Simulation summary

RPBE//rev-vdW-DF2 run on CH₃C(CH₃)CH₃* → CH₃C(CH₂)CH₃* + H* on the Al-terminated RuAl(100) surface finished: forward barrier Ea,fwd, referenced to the adsorbed reactant = 1.37 eV
rev-vdW-DF2 run on the reaction cyclo[CH2CH2CH2CH2CH]* → cyclo[CH2CH2CH2CHCH]* + H* on Mo(110) (remark: this method missed its lab check) finished: forward barrier Ea,fwd, referenced to the adsorbed reactant = 0.20 eV
RPBE//rev-vdW-DF2 run on elementary step Rh(CH₂CHCH₂)(CO)* + * → Rh(CO)* + CH₂CHCH₂* on Rh(111) (remark: DFT didn't follow the whole path) finished: forward barrier Ea,fwd, referenced to the adsorbed reactant = 0.59 eV
optB88-vdW//rev-vdW-DF2 run on SiFCH₃* → SiCH₃* + F* on the Si-terminated NiSi₂(111) surface (remark: the same calculation in rev-vdW-DF2 missed its lab check) finished: forward barrier Ea,fwd, referenced to the adsorbed reactant = 0.55 eV
RPBE//rev-vdW-DF2 run on decomposition of adsorbed CCC to adsorbed C2 and adsorbed atomic carbon on the Ir(211) surface (remark: the barrier may be too low, as DFT didn't follow the whole path) finished: forward barrier Ea,fwd, referenced to the adsorbed reactant = 1.37 eV
r2SCAN+rVV10//rev-vdW-DF2 run on elementary step CHNH₂* + * → NH₂* + CH* on Cu(111) (remark: the same calculation in rev-vdW-DF2 missed its lab check) finished: forward barrier Ea,fwd, referenced to the adsorbed reactant = 1.21 eV
optB88-vdW//rev-vdW-DF2 run on reaction HCl* → Cl* + H* on Ni/Si-terminated NiSi(111) precovered with 3.5 Cl per nm², simulation cell of 1.16 nm² in the surface plane (remark: the same calculation in rev-vdW-DF2 missed its lab check on clean surfaces' barriers) finished: forward barrier Ea,fwd, referenced to the adsorbed reactant = 0.36 eV, saddle-point energy with respect to the gaseous reactant = 0.04 eV, difference in gas-referenced transition-state energy between the covered and clean surfaces (covered − clean) = 0.25 eV
r2SCAN+rVV10//rev-vdW-DF2 run on the reaction CH2NCH* → CH2NC* + H* on Si-terminated IrSi(011) (axes b < a < c) (remark: the same calculation in rev-vdW-DF2 missed its lab check) finished: forward barrier Ea,fwd, referenced to the adsorbed reactant = 0.79 eV
optB88-vdW//rev-vdW-DF2 run on SiCl(a) → Cl(a) + Si(a) dissociation step on the Si-terminated (112) facet of tetragonal WSi₂ (remark: the same calculation in rev-vdW-DF2 missed its lab check) finished: forward barrier Ea,fwd, referenced to the adsorbed reactant = 0.35 eV
rev-vdW-DF2 run on the reaction Ru(acac)3* → Ru(acac)2* + acac* on Ru(0001), acac: acetylacetonate (remark: this method missed its lab check; an adsorbed state has a lower form, perhaps behind a barrier; DFT didn't follow the whole path) finished: forward barrier Ea,fwd, referenced to the adsorbed reactant = 0.27 eV
rev-vdW-DF2 run on dissociation of MoI₂* into MoI* and I* on Si-terminated hexagonal MoSi₂(101̄1) (remark: this method missed its lab check; the surface itself rearranges) finished: forward barrier Ea,fwd, referenced to the adsorbed reactant = 0.24 eV
rev-vdW-DF2 run on the reaction Ti(NH2)* → Ti(NH)* + H* on N/Ti-terminated TiN(100) (remark: this method missed its lab check; the barrier may be too low, as DFT didn't follow the whole path) finished: forward barrier Ea,fwd, referenced to the adsorbed reactant = 0.82 eV
rev-vdW-DF2 run on the reaction Al(C2H5)2Cl* → Al(C2H5)Cl* + C2H5* on Al/Sc-terminated Al3Sc(111) (remark: this method missed its lab check) finished: forward barrier Ea,fwd, referenced to the adsorbed reactant = 0.52 eV, saddle-point energy with respect to the gaseous reactant = -1.18 eV
optB88-vdW//rev-vdW-DF2 run on the reaction CH3CHOH* → CH3CHO* + H* on Co(0001) (remark: the same calculation in rev-vdW-DF2 missed its lab check) finished: forward barrier Ea,fwd, referenced to the adsorbed reactant = 0.76 eV
rev-vdW-DF2 run on the reaction CNH* → CN* + H* on Al-terminated Al3Ti(110) (remark: this method missed its lab check) finished: forward barrier Ea,fwd, referenced to the adsorbed reactant = 1.09 eV
RPBE//rev-vdW-DF2 run on the reaction CH3NCH2* → CH3NCH* + H* on Hf/N-terminated HfN(100) (remark: the program warned about an electronic state) finished: forward barrier Ea,fwd, referenced to the adsorbed reactant = 0.82 eV, saddle-point energy with respect to the gaseous reactant = -0.52 eV